DFT results

hcp Y was studied in rSCAN, where its density of states within about 0.2 eV of the Fermi energy equals 1.805 states/eV per atom.

Within PBE, ilmenite-type ZnSiO3 (R-3) is found to have a bulk modulus B of 179 GPa. When it is measured, the bulk modulus is 216 GPa (ilmenite, static compression XRD).

Within PBEsol, tetragonal strontium aluminum niobium oxide (Sr₂AlNbO₆) (P4/mmm) is found to have a ΔH_f of -3.07 eV atom⁻¹.

Within GW (G0W0@PBE), SnGeSi2O8 (Pm) is found to have a calculated E_g of 4.16 eV.

Within LDA, a 2D sheet of BiSbS₃ (+0.75% uniaxial strain in its plane, at right angles to a shortest lattice vector) is found to have an elastic strain energy of 0.353 meV atom⁻¹ and an in-plane uniaxial stress (+ tensile, − compressive) of 0.572 N/m.

orthorhombic hafnium vanadium oxide (HfVO₄) (Cmmm) (-0.8% uniaxial strain along [100]) was studied in PBE, where its density of states within about 0.2 eV of the Fermi energy equals 0.488 states/eV per atom, its spin polarization near the Fermi level equals 100 %, its largest on-site spin moment equals 1.039 μB, its elastic strain energy equals 0.498 meV atom⁻¹ and its σ_uniaxial (tensile > 0) equals -2.626 GPa.

Within LDA, Sc3InAlN5 (R3m) (+3.6% biaxial strain in the (0001) plane) is found to have a perpendicular strain ε_⊥ along the (0001) normal of -1.809 %.

trigonal tantalum molybdenum nitride (TaMoN) (P3m1) was studied in PBEsol, where its density of states within about 0.2 eV of the Fermi energy equals 0.611 states/eV per atom, its average Fermi velocity equals 5.592 10⁵ m/s, its intraband plasma frequency ω_p (isotropic average) equals 6.676 eV, its basal-plane Drude plasma energy ħω_p equals 6.375 eV, its ω_p ∥ c equals 7.241 eV and its ⟨ρλ⟩ (orientational average) equals 6.773 10⁻¹⁶ Ω m².

spinel ZnFe₂O₄ (Fd3̄m) (spins ferromagnetic) was studied in PBEsol (remark: doubtful), where its total magnetic moment per atom equals 1.06 μB/atom.

NaSnP (P63mc) (+3% biaxial strain in the (10-10) plane, other dimensions held) was studied in AM05, where its electron effective mass equals 0.27 mₑ.

A 2D sheet of ordered Zr₀.₅Ti₀.₅Te₂ was studied in WC (remark: doubtful), where its density of states within about 0.2 eV of the Fermi energy equals 0.340 states/eV per atom.

Within PBEsol, trigonal cobalt mercury oxide (CoHg₅O₆) (P3m1) is found to have a density of states within about 0.4 eV of the Fermi energy of 0.310 states/eV per atom, a spin polarization near the Fermi level of -64.87 % and a largest on-site spin moment of 2.605 μB.